First-principles data

| crystal | symmetry | case | method | remark | formation enthalpy [eV/atom] | measured |
|---|---|---|---|---|---|---|
| Cd2MnNiZn4 | P4/mmm, tetragonal | - | MACE-MPA-0 (machine-learned potential) | - | 0.04 | - |
| C2SnTa4Zn | P-6m2, hexagonal | - | DFT (PBEsol) | - | -0.41 | - |
| triuranium octoxide (U3O8) | Cmmm, orthorhombic | started as C222 | BEEF-vdW | doubtful: it includes the strain energy of another functional's geometry | -3.26 | U3O8 (alpha): formation enthalpy = -3574.8 kJ/mol (298 K) |
| Pt2Ge3 | P-3m1 | - | HSE06 hybrid DFT | doubtful: it includes the strain energy of another functional's geometry | -0.27 | - |
| CuFeO3SeSr2 | P4/nmm, tetragonal | - | DFT (PBEsol) | - | -1.84 | - |
| Cs3H2F | P-3m1 | - | PET-MAD-S 1.6 (machine-learned potential) | - | -1.12 | - |
| VTaGe | I4/mmm | - | DFT (PBEsol) | - | -0.15 | - |
| Ba4NiBiO8 | Cmmm | - | BLYP | doubtful: it includes the strain energy of another functional's geometry | -2.08 | - |
| CoMg4STe4 | I-4, tetragonal | - | AM05 | doubtful: it includes the strain energy of another functional's geometry | -0.62 | - |
| Al2NbRhRu2 | P4mm, tetragonal | - | SG4 | - | -0.64 | - |
| FeGa5U | P4/mmm, tetragonal | - | AM05 | doubtful: it includes the strain energy of another functional's geometry | -0.28 | - |
| Au4Ca2GaZn3 | P-4m2, tetragonal | - | DFT (PBEsol) | - | -0.49 | - |
| MnPd3Pt4 | I4/mmm, tetragonal | - | DFT (PBEsol) | - | -0.17 | - |
| Sr2Cu3O5 | Cmmm | - | DFT (PBEsol) | - | -1.57 | - |
| ordered In0.5Ga0.5As | Imma, orthorhombic | - | r2SCAN meta-GGA | - | -0.07 | - |
| NbSe5Ta | C2/m, monoclinic | - | SCAN | doubtful: it includes the strain energy of another functional's geometry | -0.41 | - |
| ordered MoZrS2.5Te1.5 | P3m1, trigonal | - | DFT-LDA | doubtful: it includes the strain energy of another functional's geometry | -0.93 | - |
| As2Mo2P | Cm, monoclinic | - | HSE06 hybrid DFT | doubtful: it includes the strain energy of another functional's geometry | -0.38 | - |
| AsSSc4SeTe | Imma, orthorhombic | Imma order with 100% unlike pairs | DFT (PBEsol) | - | -1.59 | - |
| As2CoW | P63/mmc, hexagonal | - | RPA@r²SCAN | - | -0.10 | - |
| CTaTe2V | P3m1, trigonal | - | DFT-LDA | doubtful: it includes the strain energy of another functional's geometry | -0.47 | - |
| Ba2Mn2O5 | P4/mmm, tetragonal | - | HSE06 hybrid DFT | not the ground state; doubtful: it includes the strain energy of another functional's geometry | -2.25 | - |
| As2BaMnO2SrZn2 | I4mm, tetragonal | - | MS-PBEl | doubtful: it includes the strain energy of another functional's geometry | -1.35 | - |
| Al2CrNb3Si2 | P3m1, trigonal | - | PET-OMat-S (machine-learned potential) | - | -0.05 | - |